Computed values

Crystal & Case & Method & Remark & ¹¹⁵In nuclear quadrupole coupling constant (C_Q) [MHz] \\
\hline
amorphous In-Ga-Zn oxide (In:Ga:Zn = 10:1:1) & In atom (bonded to 6 O at 2.06 to 2.29 Å), defect-free, quenched sample 3 & r2SCAN with semicore states & such values missed their lab check, which had only other elements; a learned potential made the glass & 252 \\